{"compound": "monoclinic ZrO2", "space_group": "P21/c", "system": "Al on Zr's site next to Cl on O's site, charge 0, on the O site with 3 Zr at 2.05 to 2.16 Å, atom: Zr with 6 O at 2.05 to 2.24 Å and 1 Cl at 2.50 Å, 2.5 Å from the defect", "method": "PBEsol ΔSCF on r2SCAN geometries", "remark": "such values missed their lab check, which had only other elements", "Zr 3d binding energy shift with respect to the pristine bulk [eV]": 0.03}